First-principles data

At the LDA level, a sheet of WTe2 (+1% in-plane biaxial strain) shows a theoretical largest gap near EF of 1.087 eV and a theoretical HOMO-LUMO gap of 1.087 eV. According to GGA-PBEsol, the (111) surface of Co3Al [Pm-3m] (6.1 Å film) has an avg. NN distance rNN of 2.455 Å, a film thickness t from the outermost nuclear positions of 4.330 Å and a minimum nearest-neighbour distance of 2.443 Å.